## Ga$_5$AlAs$_6$ (P3m1, no. 156)
r2SCAN results
theoretical direct band gap: 1.057 eV